a-InGaZnO (In:Ga:Zn = 5:1:3), In atom (bonded to 6 O; to 5 O without the defect; 2.69 Å from the defect) at interstitial H (charge +1; as a hydroxyl; nearest metals Zn at 2.3 Å, In at 2.6 Å, In at 2.7 Å, In at 2.8 Å and In at 2.9 Å) by HSE06 on r2SCAN geometries (remark: such values missed their lab check, which had only other elements; a learned potential made the glass; the sign means little, as η is near 1) => ¹¹⁵In quadrupolar coupling constant C_Q 235 MHz
OH-terminated α-quartz SiO₂(0001) (9.7 geminal OH per nm²) after uptake of 4.2 HCl per nm², reaction HCl(g) → HCl(surface, split or whole), 1.44 nm² cell by RPA@PBEsol//r2SCAN+rVV10 (remark: not checked against measurements) => mean energy change of the reaction on going from zero to this coverage -0.13 eV